Task: estimate the MACE-MPA-0 (machine-learned potential) result for a Pt_Hf (q = 0) center (site 1 of 2) in a sheet of Hf3PtS8 (36-atom cell, μi = μi(pure element)).
Answer: formation energy 4.06 eV